{"formula": "Nb-W-Mo compound Nb2W6Mo3", "sg": "No. 12", "case": "(110)-oriented surface, 8.8 Å film", "xc": "r2SCAN+SOC", "WF [eV]": 4.4}
{"formula": "NiCu2Al", "sg": "I4/mmm", "case": "(100) surface, 3.5 Å film", "xc": "vdW-DF2", "WF [eV]": 4.7}
{"formula": "D022 MoNi3", "sg": "I4/mmm", "case": "(100) surface, 5.3 Å film", "xc": "PBEsol", "WF [eV]": 4.8}
{"formula": "Mn-Sn compound Mn3Sn", "case": "thin film exposing the (10-10) face, about 9 Å thick, with Pt for the outermost Sn", "xc": "PBEsol", "remark": "doubtful", "WF [eV]": 4.9}
{"formula": "W2ReMoS6Se2", "case": "sheet", "xc": "N12", "remark": "doubtful", "WF [eV]": 4.1}
{"formula": "gold tin antimonide AuSnSb2", "sg": "No. 65", "case": "(100)-oriented surface, 8.8 Å film", "xc": "PBEsol", "WF [eV]": 4.6}
{"formula": "scandium hafnium nitride Sc3Hf2N4", "sg": "No. 12", "case": "(001)-oriented surface, 20.2 Å film", "xc": "r2SCAN", "WF [eV]": 3.7}
{"formula": "Y-In-Ga compound Y6In5Ga", "sg": "No. 65", "case": "(100)-oriented surface, 7.8 Å film", "xc": "r2SCAN+D3(BJ)-ATM+SOC", "WF [eV]": 3.8}
{"formula": "Y-Pt-Ga compound Y2PtGa2", "sg": "No. 12", "case": "(010)-oriented surface, 4.3 Å film", "xc": "r2SCAN", "WF [eV]": 3.5}
{"formula": "Ti-V compound TiV3", "sg": "No. 129", "case": "(001)-oriented surface, 12.5 Å film", "xc": "vdW-DF-C09", "WF [eV]": 2.8}
{"formula": "Mg2Si", "sg": "Pnma", "case": "(010) surface, 4.2 Å film", "xc": "PBEsol", "WF [eV]": 3.3}
{"formula": "InGaAlSb3", "sg": "Amm2", "case": "(110) surface, 8.2 Å film", "xc": "PBEsol", "remark": "doubtful: the cells may differ in a second way, such as a distortion that only some of them made, so their differences needn't come from the stated change", "WF [eV]": 4.4}
{"formula": "Sr-In-Bi compound SrIn2Bi", "sg": "No. 59", "case": "(100)-oriented surface, 9.7 Å film", "xc": "PBEsol", "WF [eV]": 3.5}
{"formula": "Co4PdNi", "sg": "P3m1", "case": "(11-20) surface, 5.1 Å film", "xc": "HSE06", "remark": "doubtful: the run may have ended in a false, metastable or unconverged electronic or spin state", "WF [eV]": 4.4}
{"formula": "lanthanum iron silicide LaFeSi2", "sg": "No. 63", "case": "(001)-oriented surface, 4.0 Å film", "xc": "HSE12s", "remark": "doubtful", "WF [eV]": 3.6}
{"formula": "Ta-Ir-Zn compound TaIrZn2", "sg": "No. 216", "case": "(110)-oriented surface, 13.1 Å film", "xc": "HISS", "remark": "doubtful: the cells may differ in a second way, such as a distortion that only some of them made, so their differences needn't come from the stated change", "WF [eV]": 4.7}
{"formula": "scandium rhodium arsenide ScRhAs", "sg": "No. 189", "case": "(10-10)-oriented surface, 22.7 Å film", "xc": "MS0", "WF [eV]": 3.5}
{"formula": "Ni-Au-Sn compound Ni3AuSn6", "sg": "No. 166", "case": "(11-20)-oriented surface, 6.4 Å film", "xc": "v2-sregTM", "WF [eV]": 4.5}
{"formula": "Ir-Co-Al compound Ir2CoAl", "case": "thin film exposing the (11-20) face, about 8 Å thick, with Cu for the outermost Al", "xc": "r2SCAN", "remark": "doubtful", "WF [eV]": 4.8}
{"formula": "ReOF2", "sg": "No. 12", "case": "2D sheet, 2 layers", "xc": "HISS", "remark": "doubtful", "WF [eV]": 7.6}
{"formula": "Sc-Pt-Zn compound ScPt2Zn", "sg": "No. 194", "case": "(10-10)-oriented surface, 11.1 Å film", "xc": "r2SCAN", "WF [eV]": 4.1}
{"formula": "Rh-Pt compound RhPt5", "sg": "No. 123", "case": "(110)-oriented surface, 3.9 Å film", "xc": "r2SCAN", "WF [eV]": 5.7}
{"formula": "La-Cr-Ga compound La2CrGa6", "sg": "No. 225", "case": "(110)-oriented surface, 9.4 Å film", "xc": "r2SCAN", "remark": "not the ground state", "WF [eV]": 4.0}
{"formula": "Ta-Rh compound Ta4Rh", "case": "thin film exposing the (110) face, about 10 Å thick ({310} on the underlying cubic axes), with V for the outermost Ta", "xc": "PBEsol", "WF [eV]": 4.1}